crystal, symmetry, system, method, result
La5Si3O, "I4/mcm, tetragonal", -, r2SCAN meta-GGA, net magnetic moment 0.12 μB/atom
CdHgMg2Se4, "I-42m, tetragonal", -, r²SCAN+rVV10, volume 27.3 Å³/atom
Pd5La, "P6/mmm, hexagonal", -, GGA-PBEsol, phonon-limited resistivity at 300 K along the best direction 31.50 μΩ cm; ratio of the highest to the lowest resistivity by direction 1.35; phonon-limited resistivity at 77 K by Ziman's formula 8.11 μΩ cm; rise of the phonon-limited resistivity with temperature at 300 K 0.344 % per K; Drude lifetime of the electrons at 300 K 8.0 fs; plasma energy in PBEsol 4.00 eV
BaNb4O5F, P4/mmm, -, r2SCAN meta-GGA, net magnetic moment 0.00 μB/atom
Au3Ag5S4, "P1, triclinic", -, r2SCAN meta-GGA, density 7.69 g/cm³; energy above competing phases 35 meV/atom; cohesive energy 3.14 eV/atom
Tl3Hg3Ba2, "Amm2, orthorhombic", no spin, r2SCAN meta-GGA, formation energy -0.42 eV/atom
CaSrSi, "Pnma, orthorhombic", -, HSE06 hybrid DFT, theoretical least direct gap 0.86 eV; density 2.84 g/cm³; energy above competing phases -19 meV/atom
Ti2MnF9, "Cc, monoclinic", -, r²SCAN+U, volume 14.0 Å³/atom
SnCu2Th2, "Cmmm, orthorhombic", -, r²SCAN+rVV10, volume 22.6 Å³/atom
MnFeCo2, P4/mmm, -, OFR2, net magnetic moment 2.24 μB/atom
Bi2Ba, "Cmcm, orthorhombic", -, r²SCAN+rVV10, theoretical band gap 0.00 eV
MgLi2GeTe4, "I-4, tetragonal", -, HSEsol, theoretical least direct gap 2.15 eV; theoretical band gap with spin-orbit coupling 1.64 eV; density 4.23 g/cm³; energy above competing phases 26 meV/atom